## Zr₂NbVO₈F₂ (Cm, no. 8)
r²SCAN results
computed direct band gap: 3.410 eV

## YAl₃O₆ (R3̄, no. 148)
LAK results
computed direct band gap: 5.794 eV

## Sn₃Ti₂SSe₉ (P3m1, no. 156)
r²SCAN+rVV10 results
computed direct band gap: 0.397 eV

## Mg₆GeO₈ (Fm3̄m, no. 225), (001) plane strained biaxially by +0.8%
DD-r²SCANH results
computed direct band gap: 7.932 eV